Computed values

Compound & Symmetry & Case & Functional & Result \\
\hline
Cu$_2$Ce$_2$Mg & No. 127 & (100) surface, 3.9 Å film & r2SCAN+SOC & calculated electronic band gap 0.00 eV \\
Fe$_2$WV & - & (110) film, about 8 Å thick, with Ni for the outermost Fe & HSE06 hybrid DFT & work function Φ 4.41 eV \\